First-principles data

crystal, space group, case, functional, remark, result
cubic yttria, "Ia-3, no. 206", "fluorine atom occupying an oxygen lattice site (F_O), net spin 0 μB at charge +1 and 1 μB at charge 0", HSE06 + one-dimensional multiphonon theory, "from an extrapolated curve; near or past the s-wave limit, so it only shows fast capture; such values missed their lab check badly, and real capture can be far faster", "electron capture cross section by direct multiphonon emission at 300 K for the defect in charge state +1 3e-14 cm²; electron capture cross section by direct multiphonon emission at 450 K for the defect in charge state +1 4.4e-14 cm²; nonradiative electron capture coefficient at 300 K, direct multiphonon emission, for a center initially in charge state +1 4.9e-07 cm³/s; apparent activation energy for thermally activated electron capture, from σ_n(T) near 300 K, capture at charge +1 0.03 eV"
"amorphous multicomponent oxide with In, Ga and Zn cations in a mole ratio of 1:1:2", -, "In atom (neighbours O at 2.05, 2.11, 2.11, 2.12 and 2.13 Å; nearest metal Zn at 2.94 Å; 5.02 Å from the defect) at an O vacancy with one H 3.4 Å away (charge 0; as H on metal; the missing O was bonded to 2 Ga and 1 Zn; the metals nearest to the vacant site are Ga at 1.3 Å, Ga at 2.0 Å, Zn at 2.6 Å, Zn at 3.1 Å and Zn at 3.4 Å)", LAK on r²SCAN geometries, not checked against measurements; a learned potential made the glass; the isotropic part lacks core polarization; this form is never the stable one in HSE06, A_iso(¹¹⁵In) 87.0 MHz; ¹¹⁵In hyperfine coupling tensor principal component (smallest in magnitude) 83.0 MHz; principal ¹¹⁵In hyperfine coupling constant of intermediate magnitude 83.0 MHz; largest-magnitude eigenvalue of the In-115 hyperfine matrix 94.0 MHz
cubic Al1 Os1, "Pm-3m, no. 221", "Sb dissolved, rich limits set by the pure elements or spontaneous vacancies, ignoring other compounds", DFT (r2SCAN), this method missed its lab check; this route is in doubt, "equilibrium E_a for Os-vacancy-assisted diffusion from the ground-state site, Os-rich 5.06 eV; equilibrium activation energy Q for diffusion via Al vacancies in the Os-rich limit, measured from its lowest-energy site 5.97 eV; equilibrium activation energy Q for diffusion via Os vacancies in the Al-rich limit, measured from its lowest-energy site 3.42 eV; equilibrium E_a for Al-vacancy-assisted diffusion from the ground-state site, Al-rich 7.86 eV"
4H-silicon carbide, -, "fluorine atom occupying a carbon lattice site next to a fluorine interstitial (F_C–Fᵢ), on the quasi-cubic site of C, net spin 1 μB at charge +1 and 0 μB at charge 0", HISS, -, "ΔQ in the one-dimensional configuration coordinate diagram (+1/0) 0.50 amu^½ Å; max. atomic displacement, +1/0 0.05 angstrom"
gas-phase reaction PtClI(CO)₂ + HI → PtI₂(CO)₂ + HCl, -, -, r²SCAN-D4//ωB97X-D3(BJ), the same calculation in ωB97M-V missed its lab check on transition metals' reaction enthalpies, enthalpy change of the reaction at 298 K -35.7 kJ/mol
"one Ne atom on free-standing graphene with a 16-atom hole (four rings, fused as in pyrene) whose 10 rim atoms are replaced by O", -, -, r²SCAN+rVV10, r2SCAN+rVV10 missed its lab check on the few such cases measured, physisorption binding energy E_b (negative for a bound state) -0.048 eV
zinc blende ZnO with In on 12.5% of the cation sites and compensating vacancies on 6.25% of the cation sites, -, "stress-free, one quasi-random Zn39In6O48 cell", r²SCAN+rVV10, -, crystal volume per cation-sublattice site 23.70 Å3
"amorphous multicomponent oxide with In, Ga and Zn cations in a mole ratio of 1:2:1", -, "O atom (bonded to 1 In and 2 Ga; 3.34 Å from the defect) at an O vacancy (charge +2; the missing O was bonded to 1 In and 3 Ga; nearest metals In at 2.0 Å, Ga at 2.3 Å, Ga at 2.3 Å, Ga at 2.6 Å and Ga at 3.4 Å)", DFT (r2SCAN), "not checked against measurements; a learned potential made the glass; includes a lasting rearrangement of the glass; without the cell's charged background, about 0.2 eV higher per unit of positive charge; with the core hole its sign may differ", "initial-state ΔBE(O 1s) vs. the O mean in the defect-free film 0.52 eV; O 1s BE shift (initial state only, same atom, defective minus pristine) 0.11 eV"
aqueous-phase hydrolysis of the Si-O linkage by H₃O⁺ in the SiF₃-OSiH₃ cluster representing SiO₂, -, "no further explicit waters, etchant at 1 mol/L, associative path", ωB97M-V/C-PCM//B3LYP-D4, "this method missed its lab check; a structure keeps a stray imaginary mode; with so few waters the separated reactants lie too high, so the etchant seems too reactive", G(reactant complex) − G(separated reactants) at 25 °C 31.9 kJ/mol
sinoite (disilicon dinitride oxide), -, "phosphorus atom occupying a silicon lattice site next to a phosphorus atom occupying a silicon lattice site (P_Si–P_Si), charge -1, spin 1/2, about C1 symmetry, nucleus: O with 1 P at 1.62 Å and 1 Si at 1.64 Å, 1.62 Å from the atom with the most spin", r²SCAN on HSE06 geometries, this charge is never the stable one; in a test radical the isotropic part was over 25% off the all-electron value, isotropic hyperfine interaction with the oxygen-17 nucleus -23.0 MHz; anisotropic ¹⁷O hyperfine coupling constant b (A∥ = a + 2b) -14.0 MHz
β-Si₃N₄(0001) surface with 6.0 NH₂/nm² and 6.0 NH/nm², -, "reaction N-H* + N-Ta(NH2)4* → (N)2Ta(NH2)3* + NH3 (condensation; following N-H* + TaCl5 → N-TaCl4* + HCl and then N-TaCl4* + NH3 → N-TaCl3(NH2)* + HCl and then N-TaCl3(NH2)* + NH3 → N-TaCl2(NH2)2* + HCl and then N-TaCl2(NH2)2* + NH3 → N-TaCl(NH2)3* + HCl and then N-TaCl(NH2)3* + NH3 → N-Ta(NH2)4* + HCl; the grafted Ta is bonded to one NH of the surface), 1.50 nm² cell", HSE06-D3(BJ)//r²SCAN+rVV10, -, calculated pre-reaction bandgap of the thin slab with surface states included 4.11 eV; top of the slab's occupied states referenced to vacuum before the step -4.96 eV; E_LUMO − E_vac of the slab before reaction -0.85 eV
CHF₃ on the clean Ti-terminated TiN(111) surface, -, "coverage 1.08 per nm², intact", r²SCAN+rVV10, the slab's magnetism is unchecked; the slab's magnetism is probably much exaggerated, "adsorbate charge state from Bader charge analysis (net charge, electron gain negative) -0.09 e; work function shift upon adsorption -0.29 eV; adsorbate magnetic moment, Hirshfeld spin analysis, magnitude 0.10 μB"
Hf(NH₃)Br₃* → Hf(HBr)(NH₂)Br₂* on Hf/N-terminated HfN(100), -, -, harmonic transition-state theory on r²SCAN+rVV10//rev-vdW-DF2, the same calculation in rev-vdW-DF2 missed its lab check on barriers; a structure isn't fully relaxed; a bond is so stretched that an adsorbate may be little more than its pieces, base-10 logarithm of the reverse reaction rate constant in s⁻¹ at 300 °C 6.4
monoclinic zirconium dioxide, -, "platinum atom occupying a zirconium lattice site (Pt_Zr), net spin 0 μB at charge 0 and 1 μB at charge -1", DD-r²SCAN, one charge is never the lowest (negative U); such values missed their lab check, "PL FWHM (0 K, electron capture, initial charge 0) 0.62 eV"
bare AlN(10-10) slab, -, "etch step *Al + *NH2 + HF(g) → *Al-F + NH3(g) (HF turning NH2 into NH3; once the site has reacted with 2 HF), 0.93 nm² cell", r²SCAN+rVV10, -, final-state length of the newly formed Al–F bond 1.80 angstrom
a shorted capacitor of polar (Pca21) HfO2 (001) between Mo(110) electrodes, -, "8 cation planes thick, bcc Mo strained to fit the film, abrupt single-domain model, polarization counted from cubic fluorite, with 1/2 N added for each outermost cation at its top interface", PBEsol on r²SCAN+rVV10 geometries, not checked against measurements, interface-averaged electron Schottky barrier in the up-polarized state minus that in the down-polarized state -0.26 eV; energy of the up-polarized state relative to the down-polarized state -0.10 J/m2
amorphous In-Zn oxide (In:Zn = 5:1), -, "O atom (bonded to 4 In; 2.87 Å from the defect) at an O vacancy (charge 0; the missing O was bonded to 1 In and 2 Zn; nearest metals Zn at 1.6 Å, Zn at 1.6 Å, In at 1.8 Å, In at 3.1 Å and In at 3.6 Å)", LAK on r²SCAN geometries, such values missed their lab check; a learned potential made the glass, C_Q(¹⁷O) -1.43 MHz
"amorphous multicomponent oxide with In, Ga and Zn cations in a mole ratio of 4:1:1", -, "Ga atom (bonded to 4 O; 3.77 Å from the defect) at interstitial H (charge -1; as H on metal; nearest metals In at 1.8 Å, In at 2.1 Å, Zn at 3.0 Å, In at 3.1 Å and In at 3.4 Å)", HSE06 on r²SCAN geometries, such values missed their lab check; a learned potential made the glass; usually not the lowest form at this charge, quadrupole interaction constant C_Q of the ⁷¹Ga nucleus 6.9 MHz
"Br-adsorbed Ru(10-10) (θ = 6.5 Br/nm², initially adsorbate-free surface)", -, "reaction 1/2 Br2(g) → Br(surface), 0.92 nm² cell", r²SCAN+rVV10, this method missed its lab check; r2SCAN+rVV10's magnetism here may be an artefact, mean reaction energy between zero coverage and this coverage -2.55 eV; interval-averaged reaction energy (coverage from 4.4/nm² to the current coverage) -2.15 eV
the reaction AlH(CH3)2* → AlH(CH3)* + CH3* on Al/Ni-terminated NiAl(110) precovered with 3.2 PF3 per nm², -, 0.94 nm² cell, rev-vdW-DF2, -, "d_TS(Al-C), breaking bond 2.82 angstrom; absolute value of the transition-state imaginary frequency, frozen slab 84 1/cm; q_ads(TS), net Bader charge 0.05 e; zero-point energy correction to the forward activation energy -0.04 eV"
hexagonal tungsten carbide, "P-6m2, no. 187", "WC-type structure, in shear on (11-22) along [11-2-3], other stresses relaxed", DFT (r2SCAN), -, true shear stress τ at γ = 1.4% 4.57 GPa; true shear stress τ at γ = 3.5% 11.2 GPa; true shear stress τ at γ = 7% 21.7 GPa; true shear stress τ at γ = 10.5% 31.2 GPa; true shear stress τ at γ = 14% 39.9 GPa; true shear stress τ at γ = 17.5% 47.2 GPa
"fluorinated (010) surface of β-Ga₂O₃, with terminal and bridging F at 2.9 and 8.7 nm⁻² respectively", -, "etch step *GaF2 + HCl(g) → *GaF2-Cl + H (on 1 O) (HCl splitting its H-Cl bond), at a site with one Ga that starts bonded to F at 1.75, F at 1.99, O at 1.87, O at 1.87 and O at 2.05 Å, 1.37 nm² cell", r²SCAN+rVV10, "not checked against measurements; the surface is metastable, as it has a lower form", barrier height ΔE‡ above the adsorbed pre-reaction complex 0.48 eV; TS energy relative to isolated reactants -0.27 eV; reverse barrier 0.48 eV
ferroelectric orthorhombic hafnia, -, "titanium atom occupying a hafnium lattice site (Ti_Hf), charge -2, spin 1, about C1 symmetry, nucleus: Hf with 7 O at 2.06 to 2.22 Å, 3.45 Å from the atom with the most spin", hybrid DFT (HSE06), hardly checked against measurements for such a metal; the electron may be partly the host's own; the isotropic part lacks core polarization, ¹⁷⁷Hf HFC principal value A_ii (lowest in magnitude) 3.53 MHz; ¹⁷⁷Hf HFC principal value A_ii (second largest in magnitude) 3.92 MHz; largest-magnitude principal value of the ¹⁷⁷Hf hyperfine tensor 3.97 MHz
Ru solute atom at a CSL interface of Cu(111) and W(110), -, "substituting on the most compressed Cu site, one solute atom per 1.11 nm², matched at 10:8 surface cells, rotated by 5.3°, W strained by -0.3% and -2.3%", DFT (r2SCAN), "not checked against measurements; an idealized interface, with no sites tried inside the W", impurity segregation energy with respect to the substitutional position in bulk Cu (negative = attractive) 0.02 eV